{"formula": "Ti2Ag", "sg": "I4/mmm, No. 139", "case": "-2% uniaxial strain along [100]", "xc": "GAM", "frequency of the lowest Γ-point optical mode (negative values denote imaginary frequencies) [1/cm]": 128.0}
{"formula": "ordered ZrIn0.5Al0.5", "sg": "P4/mmm, No. 123", "case": "+0.5% biaxial strain in the (100) plane", "xc": "HISS", "frequency of the lowest Γ-point optical mode (negative values denote imaginary frequencies) [1/cm]": 103.0}
{"formula": "YAlCO", "sg": "P63mc, No. 186", "xc": "DFT-PBEsol", "frequency of the lowest Γ-point optical mode (negative values denote imaginary frequencies) [1/cm]": 101.8, "average electronic part of the relative permittivity": 7.533, "long-wavelength index of refraction (isotropic average)": 2.745, "birefringence (ne − no)": -0.383}
{"formula": "MgRh2NiC", "sg": "P4/mmm", "case": "-2.4% biaxial strain in the (110) plane", "xc": "MACE-MPA-0 (machine-learned potential)", "frequency of the lowest Γ-point optical mode (negative values denote imaginary frequencies) [1/cm]": 61.16}
{"formula": "Hf3TiC2N2", "sg": "P4/mmm, No. 123", "xc": "PET-OMat-S (machine-learned potential)", "frequency of the lowest Γ-point optical mode (negative values denote imaginary frequencies) [1/cm]": 107.9}
{"formula": "TaMoW8", "sg": "P-1, No. 2", "xc": "DFT-r2SCAN", "frequency of the lowest Γ-point optical mode (negative values denote imaginary frequencies) [1/cm]": 134.4}
{"formula": "ZnGeO3 ilmenite", "case": "-1.2% biaxial strain in the (0001) plane", "xc": "DFT-r2SCAN", "frequency of the lowest Γ-point optical mode (negative values denote imaginary frequencies) [1/cm]": 136.2, "average electronic part of the relative permittivity": 3.958, "long-wavelength index of refraction (isotropic average)": 1.990, "birefringence (ne − no)": -0.024}
{"formula": "YWF6", "sg": "Fm-3m", "xc": "DFT-r2SCAN", "frequency of the lowest Γ-point optical mode (negative values denote imaginary frequencies) [1/cm]": 46.74}
{"formula": "TiAlC2", "sg": "P4/mmm, No. 123", "xc": "PET-OMat-S (machine-learned potential)", "frequency of the lowest Γ-point optical mode (negative values denote imaginary frequencies) [1/cm]": 226.9}
{"formula": "Bi2WO6", "sg": "Aea2", "case": "-2.25% uniaxial strain along [010]", "xc": "DFT-PBEsol", "frequency of the lowest Γ-point optical mode (negative values denote imaginary frequencies) [1/cm]": -40.26, "average electronic part of the relative permittivity": 6.389, "long-wavelength index of refraction (isotropic average)": 2.528}
{"formula": "HgZn3S3Te", "sg": "P3m1, No. 156", "xc": "PET-MAD-S 1.6 (machine-learned potential)", "frequency of the lowest Γ-point optical mode (negative values denote imaginary frequencies) [1/cm]": 30.58}
{"formula": "ScGe", "sg": "Cmcm, No. 63", "case": "+1.5% shear strain between [001] and [100]", "xc": "PET-OMAD-S (machine-learned potential)", "frequency of the lowest Γ-point optical mode (negative values denote imaginary frequencies) [1/cm]": 107.5}
{"formula": "BaSrS2O8", "sg": "R-3, No. 148", "case": "at 10 GPa", "xc": "PET-MAD-S 1.6+D3(BJ) (machine-learned potential)", "frequency of the lowest Γ-point optical mode (negative values denote imaginary frequencies) [1/cm]": -61.62}
{"formula": "Mn2GeSe4", "sg": "I-42m, No. 121", "xc": "SevenNet-l3i5 (machine-learned potential)", "remark": "doubtful: it relaxed to a cell whose proportions differ from the given one's by over 8%", "frequency of the lowest Γ-point optical mode (negative values denote imaginary frequencies) [1/cm]": 53.76}
{"formula": "HgZn3STe3", "sg": "R3m, No. 160", "xc": "DFT-PBEsol", "frequency of the lowest Γ-point optical mode (negative values denote imaginary frequencies) [1/cm]": 21.51}
{"formula": "Cd2GaPN4", "sg": "Pmn21, No. 31", "xc": "DFT-PBEsol", "frequency of the lowest Γ-point optical mode (negative values denote imaginary frequencies) [1/cm]": 75.92}